* MoSn₂ (Fddd, no. 70): DFT (r2SCAN) density 8.848 g/cm³, mean distance to the nearest neighbour 2.832 Å, lattice constant a 5.529 Å, lattice constant b 9.602 Å, lattice constant c 18.86 Å, mean distance from the Mo site to its 10 nearest neighbours 2.856 Å
* URh₅Al₂ (I4/mmm, no. 139): DFT-PBEsol density 11.62 g/cm³, mean distance to the nearest neighbour 2.608 Å, lattice constant a 4.065 Å, lattice constant c 13.95 Å, mean distance from the Rh site to its first shell of neighbours 2.784 Å
* WSi (P2₁3, no. 198): DFT (r2SCAN) density 12.24 g/cm³, mean distance to the nearest neighbour 2.433 Å, lattice constant a 4.862 Å, mean distance from the W site to its 13 nearest neighbours 2.782 Å
* PbHg₂STe₂ (Imm2, no. 44): DFT (r2SCAN) density 6.963 g/cm³, mean distance to the nearest neighbour 2.773 Å, lattice constant a 4.532 Å, lattice constant b 4.765 Å, lattice constant c 19.78 Å, mean distance from the Hg site to its 4 nearest neighbours 2.791 Å
* ScF3 (Pm-3m), -3% uniaxial strain along [110]: DFT-PBEsol density 2.612 g/cm³, mean distance to the nearest neighbour 2.009 Å, shortest distance from Sc to its first shell of neighbours 2.007 Å, longest distance from Sc to its first shell of neighbours 2.014 Å, mean transverse strain 1.171 % [lab value: unstrained ScF3 (Pm-3m): density 2.53 g/cm³ (293 K)]
* Ta₄MnRu (Pmmn, no. 59): DFT (r2SCAN) density 15.20 g/cm³, mean distance to the nearest neighbour 2.688 Å, lattice constant a 3.151 Å, lattice constant b 4.504 Å, lattice constant c 13.54 Å, mean distance from the Ta site to its first shell of neighbours 2.928 Å
* Cu₂RhI₆ (R3̄, no. 148): rVV10 density 6.092 g/cm³, mean distance to the nearest neighbour 2.749 Å, lattice constant a 7.017 Å, lattice constant c 19.01 Å, mean distance from the I site to its 2 nearest neighbours 2.778 Å
* Y₂AsPO₆ (R3m, no. 160): hybrid DFT (HSE06) density 3.675 g/cm³, mean distance to the nearest neighbour 1.807 Å, lattice constant a 6.008 Å, lattice constant c 16.46 Å, mean distance from the Y site to its first shell of neighbours 2.249 Å
* KTe (Pbam, no. 55): hybrid DFT (HSE06) density 3.776 g/cm³, mean distance to the nearest neighbour 3.175 Å, lattice constant a 5.678 Å, lattice constant b 10.88 Å, lattice constant c 4.747 Å, mean distance from the K site to its 11 nearest neighbours 3.705 Å
* YSn₂N₃ (I4/mmm, no. 139): DFT (r2SCAN) density 7.056 g/cm³, mean distance to the nearest neighbour 2.416 Å, lattice constant a 3.416 Å, lattice constant c 14.86 Å, mean distance from the Sn site to its 6 nearest neighbours 2.436 Å
* Hf₂RhZn₃ (P4mm, no. 99): DFT (r2SCAN) density 11.07 g/cm³, mean distance to the nearest neighbour 2.683 Å, lattice constant a 3.093 Å, lattice constant c 10.28 Å, mean distance from the Zn site to its 10 nearest neighbours 2.835 Å
* In₄Al₂NAs₅ (P3m1, no. 156): DFT (r2SCAN) density 5.154 g/cm³, mean distance to the nearest neighbour 2.409 Å, lattice constant a 4.087 Å, lattice constant c 20.09 Å, mean distance from the N site to its 4 nearest neighbours 2.277 Å
* Fe₂Au₅Si (Pbam, no. 55): DFT (r2SCAN) (remark: not the ground state) density 14.49 g/cm³, mean distance to the nearest neighbour 2.617 Å, lattice constant a 5.701 Å, lattice constant b 10.76 Å, lattice constant c 4.204 Å, mean distance from the Au site to its first shell of neighbours 2.878 Å
* Mg₄Ge₃Se₅Te₂ (R3m, no. 160): DFT (r2SCAN) density 5.014 g/cm³, mean distance to the nearest neighbour 2.811 Å, lattice constant a 4.016 Å, lattice constant c 68.67 Å, mean distance from the Ge site to its 6 nearest neighbours 2.875 Å
* SnSe₃ (P4/nmm, no. 129): DFT (r2SCAN) density 5.617 g/cm³, mean distance to the nearest neighbour 2.757 Å, lattice constant a 3.857 Å, lattice constant c 14.14 Å, mean distance from the Se site to its 6 nearest neighbours 3.055 Å
* Mg₂GdAu (I4/mmm, no. 139): DFT-PBEsol density 8.235 g/cm³, mean distance to the nearest neighbour 2.977 Å, lattice constant a 4.857 Å, lattice constant c 6.886 Å, mean distance from the Au site to its 8 nearest neighbours 2.977 Å
* Zn3STe2 (P3m1): DFT-PBEsol density 5.358 g/cm³, mean distance to the nearest neighbour 2.473 Å, lattice constant a 4.126 Å, lattice constant c 20.33 Å, mean distance from the Zn site to its 4 nearest neighbours 2.535 Å
* Mo₂GaC (R3̄m, no. 166): DFT (r2SCAN) density 8.430 g/cm³, mean distance to the nearest neighbour 2.280 Å, lattice constant a 3.051 Å, lattice constant c 20.06 Å, mean distance from the Mo site to its 3 nearest neighbours 2.102 Å [lab value: Mo2GaC (P63/mmc): density 8.79 g/cm³ (theoretical density from lattice parameters)]
* Ta₂PtSi₂ (Immm, no. 71): DFT-PBEsol density 13.60 g/cm³, mean distance to the nearest neighbour 2.467 Å, lattice constant a 3.771 Å, lattice constant b 5.199 Å, lattice constant c 7.639 Å, mean distance from the Ta site to its 15 nearest neighbours 2.959 Å
* Rb2CdSnTe4 (I-42m): DFT (r2SCAN) density 5.060 g/cm³, mean distance to the nearest neighbour 3.036 Å, lattice constant a 8.952 Å, lattice constant c 7.474 Å, mean distance from the Sn site to its 4 nearest neighbours 2.784 Å
* RbNa₂TcO₄ (I4̄, no. 82): hybrid DFT (HSE06) density 3.550 g/cm³, mean distance to the nearest neighbour 2.062 Å, lattice constant a 5.614 Å, lattice constant c 8.709 Å, mean distance from the Tc site to its 4 nearest neighbours 1.796 Å
* CsYMnCl₆ (P3̄1c, no. 163): hybrid DFT (HSE06) density 2.607 g/cm³, mean distance to the nearest neighbour 2.675 Å, lattice constant a 6.813 Å, lattice constant c 15.51 Å
* Sc₃CoAg₂ (P4/mmm, no. 123): DFT-PBEsol density 6.399 g/cm³, mean distance to the nearest neighbour 2.812 Å, lattice constant a 3.183 Å, lattice constant c 10.49 Å, mean distance from the Ag site to its 8 nearest neighbours 2.930 Å
* Cd₂NiO₃ (P3̄m1, no. 164): DFT-PBEsol density 7.956 g/cm³, mean distance to the nearest neighbour 2.224 Å, lattice constant a 3.196 Å, lattice constant c 7.822 Å, mean distance from the Cd site to its 6 nearest neighbours 2.336 Å
* Sn₆Pb₂TeSe₇ (I4/mmm, no. 139): DFT (r2SCAN) density 6.550 g/cm³, mean distance to the nearest neighbour 3.005 Å, lattice constant a 6.125 Å, lattice constant c 24.42 Å, mean distance from the Pb site to its 6 nearest neighbours 3.078 Å
* KAgC₂N₂ (R3̄m, no. 166): DFT (r2SCAN) density 2.382 g/cm³, mean distance to the nearest neighbour 1.587 Å, lattice constant a 4.122 Å, lattice constant c 28.29 Å, mean distance from the K site to its 6 nearest neighbours 2.824 Å [lab value: KAgC2N2 (P-31c): density 2.36 g/cm³]
* CaAuAs (P4/nmm, no. 129): DFT (r2SCAN) density 7.878 g/cm³, mean distance to the nearest neighbour 2.893 Å, lattice constant a 4.293 Å, lattice constant c 7.134 Å, shortest distance from Au to another atom 2.824 Å
* LaCoNiGa5 (C2/c): DFT (r2SCAN) density 7.473 g/cm³, mean distance to the nearest neighbour 2.439 Å, lattice constant a 7.960 Å, lattice constant b 9.746 Å, lattice constant c 7.956 Å, β of the conventional cell 119.4 °
* NiIr3Ga4 (Im-3m): DFT (r2SCAN) density 14.00 g/cm³, mean distance to the nearest neighbour 2.602 Å, lattice constant a 6.008 Å, mean distance from the Ni site to its 8 nearest neighbours 2.602 Å
* In4TeS3 (C2/m), Cm order with 0% unlike pairs: DFT (r2SCAN) density 5.279 g/cm³, mean distance to the nearest neighbour 2.590 Å, lattice constant a 9.567 Å, lattice constant b 8.167 Å, lattice constant c 11.00 Å, β of the conventional cell 91.11 °
* BaLuCuS₂Se (Cmcm, no. 63): DFT (r2SCAN) density 6.042 g/cm³, mean distance to the nearest neighbour 2.560 Å, lattice constant a 4.010 Å, lattice constant b 13.75 Å, lattice constant c 10.34 Å, mean distance from the Lu site to its 6 nearest neighbours 2.742 Å
* Ga2SbAs (P1), Cm order with 58% unlike pairs: DFT (r2SCAN) density 5.421 g/cm³, mean distance to the nearest neighbour 2.514 Å